Formula; Space group; Case; Theory; Remark; Result
initially clean TiN(100) with 1.4 F atoms added per nm²; -; recoil ejection of TiF from the surface, kick along the outward normal to the group TiF as a whole, which has 5 Ti-N bonds to the surface and whose Ti lies 1.83 Å below the highest atom, 0.71 nm² cell at 0 K, one trajectory after a recoil of 8.762 eV; r²SCAN molecular dynamics; -; "greatest force pulling the TiF back 4.73 eV/Å; rise of the TiF at the greatest force 1.21 Å; angle of its flight from the normal (as the TiF comes clear) 5 degrees; kinetic energy of its lateral motion (as the TiF comes clear) 0.00 eV; kinetic energy of its rotation and vibration (as the TiF comes clear) 0.07 eV; kinetic energy of the slab (as the TiF comes clear) 0.71 eV"
amorphous In-Ga-Zn oxide (In:Ga:Zn = 3:1:1); -; O atom (bonded to 2 In and 1 Zn at 1.89 to 2.13 Å), defect-free, quenched sample 6; LAK on r²SCAN geometries; "such values missed their lab check; a learned potential made the glass"; quadrupole coupling C_Q of ¹⁷O 4.47 MHz
amorphous phase of In-Ga-Zn-O with 2:1:2 cation stoichiometry; -; "O atom (bonded to 1 In and 2 Zn; to 1 In and 3 Zn without the defect; 3.13 Å from the defect) at an O vacancy (charge 0; the missing O was bonded to 1 Ga and 3 Zn; nearest metals Zn at 1.2 Å, Ga at 1.9 Å, Zn at 2.3 Å, Zn at 2.6 Å and Zn at 3.6 Å)"; LAK on r²SCAN geometries; "such values missed their lab check; a learned potential made the glass"; quadrupole coupling C_Q of ¹⁷O 3.89 MHz
amorphous In-Ga oxide (In:Ga = 1:2); -; "O atom (bonded to 1 In and 2 Ga; 3.48 Å from the defect) at an O vacancy (charge +2; the missing O was bonded to 2 In and 1 Ga; nearest metals In at 1.6 Å, Ga at 2.6 Å, In at 2.6 Å, Ga at 3.1 Å and Ga at 3.6 Å)"; r2SCAN; "not checked against measurements; a learned potential made the glass; includes a lasting rearrangement of the glass; without the cell's charged background, about 0.2 eV higher per unit of positive charge; with the core hole its sign may differ"; "initial-state O 1s binding-energy shift (relative to its element's mean in the defect-free film) -0.07 eV; initial-state O 1s binding-energy shift (relative to the same atom without the defect) -0.29 eV"
the reaction IrF6* → IrF5* + F* on Si-terminated IrSi(011) (axes b < a < c) precovered with 7.6 CH3 per nm²; -; 1.57 nm² cell; harmonic transition-state theory on RPBE//rev-vdW-DF2; "the layer rearranges into a higher form than its reference, and a lower one may exist; any barrier to entering the layer is left out; may be too fast, as any rise to the separated fragments isn't counted"; log10 of the reaction probability per collision from the gas (300 °C, if the layer doesn't block it) -1.7
α-cristobalite SiO2(101) with 4.9 single silanols per nm²; -; "band of the bend of OH bonded to Hf and O (mixed with the torsion of OH bonded to Si; bend of OH bonded to Hf and Si; the lower in wavenumber of 2 such; 2 modes per cell) at the reacting site after the step O-HfCl3* + H2O2 → O-HfCl2(OOH)* + HCl (earlier: HfCl4 binds at O-H and loses Cl as HCl), 1.6 nm² cell"; r²SCAN+rVV10; "not checked against measurements; the product may have lower forms; less sure, as it couples to atoms that were held"; infrared intensity (per cell, field normal to the surface) 5.0 km/mol
hexagonal Zr4Al3; P6/mmm, no. 191; randomly distributed Zr vacancies, 6.2 per 100 lattice sites, or 11% of the Zr sites, begun with parallel moments; PBEsol; "many defects may have changed form on relaxing; relaxed without spin"; "mean size of an atom's magnetic moment 0.00 μB; largest size of an atom's magnetic moment 0.02 μB"
acetylacetone (enol) adsorbed on fluorinated anatase TiO2(001), with 4.7 terminal F per nm²; -; coverage 0.78 per nm², intact; ωB97M-V//r²SCAN+rVV10; "not checked against measurements; the real surface's reconstruction is left out"; adsorption energy (negative if bound) -1.35 eV
GeTe; R3m; polar rhombohedral structure, in uniaxial strain normal to (10-10), lateral lattice held; r2SCAN; -; stiffness of the softest long-wavelength acoustic wave (at 3% tensile strain) 0.6 GPa
a shorted capacitor of polar (Pca21) ZrO2 (001) between Ti-ended TiN(111) electrodes; -; 8 cation planes thick, rock-salt TiN strained to fit the film, abrupt single-domain model, polarization counted from cubic fluorite, with 1/2 F added for each outermost cation at its top interface, polarized away from the top interface; r²SCAN+rVV10; "not checked against measurements; includes any change in the interface's reconstruction"; energy change from the stoichiometric interface (relative to F2 at 0 K, uncorrected) -4.82 eV per F added
cubic platinum dialuminide; Fm-3m, no. 225; added C atom, having taken the site of one Pt, which it pushed off; r2SCAN; another form has nearly the same energy; "relaxation volume (192-site supercell) -4.4 Å³; distance from the defect atom to the nearest Al atom 2.08 Å; Bader charge of the C defect atom -2.92 e"
α-aluminum(III) oxide; R-3c, no. 167; nearest-neighbor Hf(Al)–Mg(Al) pair, charge -1, spin 1/2, about C3 symmetry, nucleus: Al with 6 O at 1.85 to 1.98 Å, 5.07 Å from the atom with the most spin, mean of 3 alike; PBEsol on HSE06 geometries; -; "quadrupole coupling eQVzz/h of ²⁷Al 2.32 MHz; net spin on the atom (in its Voronoi cell) 0.003 electrons"